Calculated properties

The reaction O-H* + MoCl5 → O-MoCl4* + HCl at a full inhibitor layer of ethanol (bound by EtOH + OH* → C2H5O* + H2O; 3.4 per nm²), less one molecule per cell, on amorphous MoO3 with 4.1 OH per nm² (a model of molybdenum's native oxide) (1.46 nm² cell) was studied in rev-vdW-DF2//r2SCAN+rVV10 (remark: not checked against measurements; one patch of a glass that a learned potential made; the separated products may be too high), where its ΔE_rxn (separated reactants → separated products) equals -0.64 eV.

The reaction Ru(chd)(CO)3 → Ru(chd)(CO)2* + CO (Ru(chd)(CO)3 = tricarbonyl(1,3-cyclohexadiene)ruthenium) at a full inhibitor layer of trimethoxy(propyl)silane (bound by Si(nPr)(OMe)3 + H* → SiC5H13O2* + CH4O; 2.8 per nm²), less one molecule per cell, on non-crystalline SiO2 with 4.1 surface OH groups per square nanometer (1.45 nm² periodic slab model) was studied in ωB97M-V//r2SCAN+rVV10 (remark: not checked against measurements; one patch of a glass that a learned potential made; the separated products may be too high; the slab has a lower form), where its ΔE_rxn (separated reactants → separated products) equals 0.49 eV.